We ran DFT-LDA on BaCaCuAl (R3m) and found that its DOS within ~0.4 eV of E_F is 0.943 states/eV per atom.
We ran HISS on CoNb (Pnma, #62) and found that its calculated electronic band gap is 0.00 eV.
When Nb2Ta2Ti (C2/m, #12) is calculated with PET-OMat-S (machine-learned potential), the ΔE_f is 0.01 eV atom⁻¹.
We ran r²SCAN+SOC on a (10-10) slab of La2Sr (P-3m1, #164) (13.1 Å film) and found that its DOS within ~0.2 eV of E_F is 1.616 states/eV per atom.
When a (010) slab of HfNbNiSi2 (C2/m, #12) (7.6 Å film) is calculated with GGA-PBEsol, the specific surface energy is 2.62 J m-2.
When B8LaUW2 (Amm2, #38) is calculated with PET-OMat-S (machine-learned potential), the transverse sound velocity v_t of the polycrystalline aggregate is 4.092 km/s and the Debye temperature Θ_D from the average sound velocity is 603.8 K.
We ran r2SCAN meta-GGA on neutral v_{Cr} (site 2 of 2) in Cr2GeMnSe6 (R3, #146) (30-atom cell) and found that its DOS within ~0.4 eV of E_F is 0.373 states/eV per atom, its electron spin polarization in an energy window around E_F is 45.87 %, its total magnetic moment per cell is 25.72 Bohr magnetons and its maximum atom-resolved spin moment is 4.039 Bohr magnetons.
We ran GAM on Pb_{Si} in orthorhombic PtSi (25% Pb) and found that its DOS within ~0.4 eV of E_F is 0.300 states/eV per atom.
We ran SOGGA on a (001) slab of CuLaZr (Cmcm, #63) (4.9 Å film) (remark: doubtful: it includes the strain energy of another functional's geometry) and found that its specific surface energy is 1.28 J m-2.
When P2Sc3 (Pnma, #62) is calculated with GGA-PBEsol, the DOS within ~0.4 eV of E_F is 0.755 states/eV per atom.
When a sheet of Sn4SSe7 (Cm) (1 layer) is calculated with rVV10, the cleaving energy is 0.39 J m-2.
We ran HSE12s on a (111)-oriented slab of GaRh3 (about 13 Å thick, with Pt for the outermost Ga) and found that its calculated electronic band gap is 0.00 eV.
When neutral Pt_{i} in BaPd8Pt4 (C2/m, #12) (26-atom cell) is calculated with HSE12, the DOS within ~0.4 eV of E_F is 0.618 states/eV per atom.
We ran GGA-PBEsol on a (11-20) slab of CoCu2Ni3 (P3m1, #156) (3.7 Å film) and found that its calculated electronic band gap is 0.00 eV.
We ran DFT-LDA on ordered Pb3SnSe3.5Te0.5 (Pm, #6) and found that its calculated max. energy gap near E_F is 0.406 eV and its calculated highest occupied to lowest unoccupied eigenvalue gap is 0.406 eV.
We ran r²SCAN+rVV10 on neutral v_{Ni} (site 4 of 5) in FeMn2Ni8Pd (Amm2, #38) (24-atom cell, from the pure elements) (remark: doubtful: it includes the strain energy of another functional's geometry) and found that its formation enthalpy is 2.19 eV.
When a (10-10) slab of AlGa2Ni4Y (R-3m, #166) (4.6 Å film) is calculated with HSE06 hybrid DFT (remark: doubtful: it includes the strain energy of another functional's geometry), the specific surface energy is 1.60 J m-2.
We ran r²SCAN+rVV10 on ordered MgGe0.5Si0.5O3 (P21/c, #14) and found that its hole conductivity effective mass (directional harmonic mean) is 1.555 m₀.
We ran BEEF-vdW on a (010)-oriented slab of F4NiSr (about 7 Å thick (on the ordered crystal's own axes)) (remark: not the ground state) and found that its net spin moment is 0.33 μB/atom.
We ran r²SCAN+D3(BJ)-ATM+SOC on the (10-10) surface of La6GaSb2 (P-62m) (7.4 Å film) (remark: doubtful: it includes the strain energy of another functional's geometry) and found that its specific surface energy is 0.99 J m-2.
We ran GGA-PBEsol on CN4Sc5 (I4/m, #87) and found that its bulk modulus B is 201 GPa.
When the (110) surface of Al2PSb (I-42d) (10.3 Å film) is calculated with HSE06 hybrid DFT, the calculated electronic band gap is 1.30 eV.
When GaLa3MnSe7 (P63, #173) is calculated with r²SCAN+rVV10 (remark: not the ground state), the maximum atom-resolved spin moment is 4.469 Bohr magnetons.
We ran HSE06 hybrid DFT on Al_{B} (site 3 of 3) in B3Ti2 (C2/c, #15) (1 in 30) (remark: doubtful: it includes the strain energy of another functional's geometry) and found that its energy of substitution is 3.51 eV.
When a (11-20) slab of BaBr6Ca2 (P-31m, #162) (7.4 Å film) is calculated with HSEsol, the electron affinity is 2.16 eV.
We ran GGA-PBEsol on a (100) slab of ClMoO5PRb (P4/nmm, #129) (12.9 Å film) and found that its electron affinity is 4.47 eV.
When P_{S} in AuLiS2 (C2/m, #12) (12.5% P) is calculated with HSE12 (remark: doubtful), the total magnetic moment per cell is 0.003 Bohr magnetons and the maximum atom-resolved spin moment is 0.016 Bohr magnetons.
When a (111) slab of Cd3Zr (Pm-3m, #221) (10.0 Å film) is calculated with r2SCAN meta-GGA, the specific surface energy is 1.10 J m-2.
When neutral v_{Ru} (11-fold site) in CaP4Ru6 (P-6m2, #187) (33-atom cell) is calculated with BEEF-vdW, the DOS within ~0.4 eV of E_F is 0.614 states/eV per atom.
When Ta_{Fe} (12-fold site) in Al2Fe3Si3 (P-1, #2) (1 in 12) is calculated with r2SCAN meta-GGA (remark: doubtful), the energy of substitution is 2.80 eV.
We ran r²SCAN+rVV10 on neutral v_{Mo} in MoS5TeW2 (P3m1, #156) (36-atom cell) (remark: doubtful: the moment doesn't fit the electron count, so bands are partly filled on this k-mesh) and found that its total magnetic moment per cell is 2.75 Bohr magnetons and its maximum atom-resolved spin moment is 0.236 Bohr magnetons.
When NbSe2Sn2Te4 (C2/m, #12) is calculated with OFR2 (remark: doubtful: it includes the strain energy of another functional's geometry), the ΔE_f is -0.32 eV atom⁻¹.